Simulation summary

| formula | symmetry | method | remark | top optical phonon [cm⁻¹] |
|---|---|---|---|---|
| Ga<sub>4</sub>As<sub>3</sub>Bi | Pmm2 | GFN1-xTB (tight binding) | without LO-TO splitting | 202 |